compound  symmetry  method  remark  magnetic moment [μB per atom]
TlAuF$_6$  R$\bar{3}$m  HSE  -  0.00
CoO(OH)$_2$  P2$_1$2$_1$2$_1$  r2SCAN+U+rVV10  -  0.00
Ca$_3$AgOsO$_6$  R$\bar{3}$c  r²SCAN  -  0.00
NiThI  P$\bar{3}$m1  r2SCAN+rVV10  -  0.00
NaTi$_6$Cl$_{16}$  P$\bar{3}$m1  r2SCAN+rVV10  the magnetic order is undecided  0.13
K$_2$Si$_2$S$_5$  R3  r2SCAN+rVV10  -  0.00
NbCl$_2$F$_2$  Immm  r2SCAN+rVV10  -  0.00
Cs$_2$SnSb$_2$  Ibam  r2SCAN+rVV10  -  0.00
NaSrFeF$_6$  P2$_1$2$_1$2$_1$  r2SCAN+U  the magnetic order is undecided  0.56
KPd$_2$F$_6$  R$\bar{3}$  HSE  -  0.00
VOs$_2$  I4/mmm  GGA-PBE  -  0.00
NiPd$_2$O$_3$  P4/mmm  r2SCAN+U  -  0.00
Y$_3$Os$_2$Si$_3$  Cmcm  r²SCAN  -  0.00
LiEuZn3O5  R3m  r²SCAN  the magnetic order is undecided  0.60
BaInO$_2$F  P$\bar{6}$m2  r²SCAN  -  0.00
BaSn$_3$  I4/mmm  r²SCAN  -  0.00
SbF3  C2/m  r2SCAN+rVV10  -  0.00
trigonal NdC4SeI  #164  r2SCAN+rVV10  4f moments left out  0.00
orthorhombic MnC2O5  #43  GGA-PBE  -  0.00
LuBiCl$_3$F$_3$  P$\bar{6}$  HSE  -  0.00
Sr$_2$Ca$_2$Fe$_4$O$_{11}$  C2  r2SCAN+U  -  0.00
ordered InTe$_{0.5}$S$_{0.5}$  Cm  r2SCAN+rVV10  -  0.00
HgSnTeO$_6$  P4$_2$nm  r2SCAN+rVV10  -  0.00
monoclinic YMn2O4  #11  r²SCAN  -  0.00